Computed values

compound & symmetry & theory & result \\
\hline
RbF4 & P1 & r2SCAN + spin-orbit coupling & magnitude of the valence-band spin splitting 23 meV; conduction-band spin splitting Δ_c 1 meV \\
Al(NH3)3Cl3 & No. 2 & r2SCAN + spin-orbit coupling & magnitude of the valence-band spin splitting 0.00 meV; α (VB spin splitting) 0.00 eV Å; conduction-band spin splitting Δ_c 0.00 meV; spin-splitting strength α in the conduction band 0.00 eV Å \\